Computed values

amorphous InGaZnO4 of low density (5.53 g/cm³), O atom (bonded to 2 Ga and 1 Zn at 1.88 to 1.97 Å), defect-free, quenched sample 4 | r²SCAN with semicore states (remark: such values missed their lab check; a learned potential made the glass) | nuclear quadrupole coupling constant C_Q of ¹⁷O: 5.37 MHz